At the DFT (PBEsol) level, WZ InAs (+0.5% biaxial strain in the (11-20) plane) shows a lowest optical phonon at the zone centre (negative if imaginary) of 37.48 cm⁻¹. According to DFT (PBE), TaP [P6$_{3}$/mmc] (at 2.5 GPa) has a lowest optical phonon at the zone centre (negative if imaginary) of 145.7 cm⁻¹. At the PBE+D3 level, LaAlSi [I4$_{1}$md] shows a lowest optical phonon at the zone centre (negative if imaginary) of 107.9 cm⁻¹. According to MACE-MPA-0 (machine-learned potential), cubic BaTiO$_{3}$ (-3% biaxial strain in the (001) plane) has a lowest optical phonon at the zone centre (negative if imaginary) of -266.8 cm⁻¹.